First-principles data

Within vdW-DF2, hexafluorobutadiene adsorbed on bare CoSi2(111), ending in a Si-Co-Si trilayer (coverage 0.91 per nm², reacted: split into C4F5 (on Co and Si) and F (on Si), 1 C-F bond opened) (remark: not checked against measurements; other products may be lower) is found to have a reaction energy for chemisorption from the gas, with reaction at the surface (negative = exothermic) of -2.68 eV.
3-hexyne adsorbed on Co(0001), with a full layer of H in fcc hollows (coverage 1.19 per nm², reacted: C6H12 (with H2 from the surface, unbound)) was studied in vdW-DF2 (remark: not checked against measurements; other products may be lower), where its reaction energy for chemisorption from the gas, with reaction at the surface (negative = exothermic) equals -1.84 eV.
adsorbed Cl$_{2}$ on the NH-terminated TiN(111) surface, with NH groups occupying all of the next N positions (coverage 1.08 per nm², reacted: split into 2 × Cl (on Ti), 1 Cl-Cl bond opened) was studied in vdW-DF2 (remark: not checked against measurements; an idealized termination), where its reaction energy for chemisorption from the gas, with reaction at the surface (negative = exothermic) equals -3.64 eV.
Within rev-vdW-DF2//r2SCAN+rVV10, dried amorphous SiO$_{2}$ with strained, exposed Si sites, 1.4 free OH/nm² and adsorbed HfI$_{4}$ (coverage 0.69 per nm², reacted: its Hf on 1 O, 1 of its I on 1 Si, inserted into a surface bond, and in the surface 1 Si-O bond opened) (remark: the same calculation in r2SCAN+rVV10 missed its lab check; one small patch, and a learned potential made the glass; the surface is metastable, as it has a lower form; other products may be lower) is found to have a reaction energy for chemisorption from the gas, with reaction at the surface (negative = exothermic) of -1.25 eV.
Within ωB97M-V//r2SCAN+rVV10, ZrCp(NMe2)3 adsorbed on bare AlN(10-10) (coverage 0.59 per nm², reacted: split into ZrC9H17N2 (on Al and N) and C2H6N (on Al), 1 Zr-N bond opened) (remark: not checked against measurements; other products may be lower) is found to have a reaction energy for chemisorption from the gas, with reaction at the surface (negative = exothermic) of -5.72 eV.
adsorbed HF on clean RuO$_{2}$(110) (coverage 0.85 per nm², reacted: split into F (on Ru) and H (on O), 1 F-H bond opened) was studied in r2SCAN+rVV10 (remark: this method missed its lab check; the slab's magnetism is unchecked; the slab's magnetism is probably much exaggerated), where its reaction energy for chemisorption from the gas, with reaction at the surface (negative = exothermic) equals -1.83 eV.
adsorbed WCl$_{5}$ on unpassivated Si(100) with a p(2×2) buckled-dimer reconstruction (coverage 0.85 per nm², reacted: split into WCl3 (on Si) and 2 × Cl (on Si), 2 W-Cl bonds opened) was studied in rev-vdW-DF2//r2SCAN+rVV10 (remark: the same calculation in r2SCAN+rVV10 missed its lab check; other products may be lower), where its reaction energy for chemisorption from the gas, with reaction at the surface (negative = exothermic) equals -3.93 eV.
atomic H adsorbed on Ge(111), with one H on each top Ge atom (coverage 0.80 per nm², reacted: H2 (with H from the surface, unbound)) was studied in r2SCAN+rVV10 (remark: not checked against measurements; other products may be lower), where its reaction energy for chemisorption from the gas, with reaction at the surface (negative = exothermic) equals -1.51 eV.
SiMe3F adsorbed on hydroxylated monoclinic HfO2(-111), with 2.3 terminal OH and 2.3 bridging OH per nm² (coverage 0.76 per nm², reacted: split into SiC3H9 (on O) and F (on Hf), 1 Si-F bond opened) was studied in rev-vdW-DF2//r2SCAN+rVV10 (remark: not checked against measurements; other products may be lower), where its reaction energy for chemisorption from the gas, with reaction at the surface (negative = exothermic) equals -1.23 eV.
SiH3 adsorbed on bare Rh(111) (coverage 1.01 per nm², reacted: split into SiH (on Rh) and 2 × H (on Rh), 2 Si-H bonds opened) was studied in RPBE (remark: the same calculation in r2SCAN+rVV10 missed its lab check), where its reaction energy for chemisorption from the gas, with reaction at the surface (negative = exothermic) equals -3.85 eV.
In(NMe2)3 adsorbed on hydroxylated bixbyite In2O3(111), with 3.4 bridging OH per nm² (coverage 0.56 per nm², reacted: InC6H19N3 (with H from the surface, on In and O)) was studied in ωB97M-V//r2SCAN+rVV10 (remark: not checked against measurements; counts from the monomer, though the vapour can be largely dimers; other products may be lower), where its reaction energy for chemisorption from the gas, with reaction at the surface (negative = exothermic) equals -3.30 eV.
ClF3 adsorbed on a free monolayer of MoS2, with one top S in 16 missing (coverage 0.72 per nm², reacted: split into F2Cl (unbound) and F (on Mo), 1 Cl-F bond opened) was studied in ωB97M-V//r2SCAN+rVV10 (remark: not checked against measurements; other products may be lower), where its reaction energy for chemisorption from the gas, with reaction at the surface (negative = exothermic) equals -4.24 eV.
Within RPBE-D3//r2SCAN+rVV10, AlCl₃ on the clean bixbyite Y₂O₃(111) surface (coverage 0.52 per nm², reacted: split into AlCl2 (on O and Y) and Cl (on Y), 1 Al-Cl bond opened) (remark: not checked against measurements; counts from the monomer, though the vapour can be largely dimers; other products may be lower) is found to have a reaction energy for chemisorption from the gas, with reaction at the surface (negative = exothermic) of -3.87 eV.
HCl(ads) on clean Re(0001) (coverage 0.95 per nm², reacted: split into Cl (on Re) and H (on Re), 1 Cl-H bond opened) was studied in r2SCAN+rVV10 (remark: this method missed its lab check; other products may be lower), where its reaction energy for chemisorption from the gas, with reaction at the surface (negative = exothermic) equals -2.67 eV.
Within HSE06-D3//r2SCAN+rVV10, C$_{2}$H$_{4}$ adsorbate on dimerized Si$_{0.5}$Ge$_{0.5}$(100), 2×1 reconstruction, every dimer atom carrying exactly one Cl (coverage 0.82 per nm², reacted: 1 of its C on 1 Ge, 1 of its C on 1 Si, inserted into a surface bond, and in the surface 1 Ge-Si bond opened) (remark: not checked against measurements; one random arrangement of the alloy; other products may be lower) is found to have a reaction energy for chemisorption from the gas, with reaction at the surface (negative = exothermic) of -0.82 eV.
Ta(NMe2)5 adsorbed on Ir(111), with a quarter layer of O in fcc hollows (2×2) (coverage 0.98 per nm², reacted: split into TaC10H28N5 (on Ir and O) and 2 × H (on Ir), 3 C-H bonds opened and 1 N-H bond formed) was studied in r2SCAN+rVV10 (remark: not checked against measurements; other products may be lower), where its reaction energy for chemisorption from the gas, with reaction at the surface (negative = exothermic) equals -2.95 eV.
H$_{2}$S adsorbed at the bare (001) facet of anatase-phase TiO$_{2}$ (coverage 0.78 per nm², reacted: split into SH (on Ti) and H (on O), 1 S-H bond opened) was studied in ωB97M-V//r2SCAN+rVV10 (remark: not checked against measurements; the real surface's reconstruction is left out; other products may be lower), where its reaction energy for chemisorption from the gas, with reaction at the surface (negative = exothermic) equals -1.57 eV.
WCl$_{6}$(ads) on clean Mo(110) (coverage 0.89 per nm², reacted: split into WCl2 (on Mo) and 4 × Cl (on Mo), 4 W-Cl bonds opened) was studied in rev-vdW-DF2 (remark: the same calculation in r2SCAN+rVV10 missed its lab check; other products may be lower), where its reaction energy for chemisorption from the gas, with reaction at the surface (negative = exothermic) equals -9.10 eV.
acetic acid adsorbed on bare monoclinic ZrO2(-111) (coverage 0.75 per nm², reacted: split into C2H3O2 (on Zr) and H (on O), 1 O-H bond opened) was studied in RPBE-D3//r2SCAN+rVV10 (remark: other products may be lower), where its reaction energy for chemisorption from the gas, with reaction at the surface (negative = exothermic) equals -2.07 eV.
adsorbed HF on clean MgO(100) (coverage 0.71 per nm², reacted: split into F (on Mg) and H (on O), 1 F-H bond opened) was studied in RPBE-D3//r2SCAN+rVV10 (remark: not checked against measurements), where its reaction energy for chemisorption from the gas, with reaction at the surface (negative = exothermic) equals -0.98 eV.
Within r2SCAN+rVV10, NH3 adsorbed on chlorinated α-Al2O3(0001), with 5.1 terminal Cl and 5.1 bridging OH per nm² (coverage 0.73 per nm², reacted: NH4 (with H from the surface, unbound)) (remark: not checked against measurements; other products may be lower) is found to have a reaction energy for chemisorption from the gas, with reaction at the surface (negative = exothermic) of -1.72 eV.
Within r2SCAN+rVV10, H$_{2}$S on GaAs(110) with OH on all top Ga sites and H on all top As sites, one per site (coverage 0.74 per nm², reacted: split into SH (on Ga) and H (on O), 1 S-H bond opened) (remark: not checked against measurements; the surface is metastable, as it has a lower form; other products may be lower) is found to have a reaction energy for chemisorption from the gas, with reaction at the surface (negative = exothermic) of -0.65 eV.
Within r2SCAN+rVV10, SiMe3Cl adsorbed on W(110), with half a layer of O in threefold hollows (2×1) (coverage 0.88 per nm², reacted: split into SiC3H9 (on O) and Cl (on W), 1 Si-Cl bond opened) (remark: not checked against measurements; other products may be lower) is found to have a reaction energy for chemisorption from the gas, with reaction at the surface (negative = exothermic) of -1.80 eV.
Within rev-vdW-DF2//r2SCAN+rVV10, NF3 adsorbed on amorphous Si3N4 with 4.3 NH2 and 4.3 NH per nm² (coverage 0.86 per nm², reacted: split into N2 (with N from the surface, unbound), 2 × F (on Si) and HF (with H from the surface, unbound), 3 F-N bonds opened) (remark: not checked against measurements; one small patch, and a learned potential made the glass; the surface is metastable, as it has a lower form; other products may be lower) is found to have a reaction energy for chemisorption from the gas, with reaction at the surface (negative = exothermic) of -7.96 eV.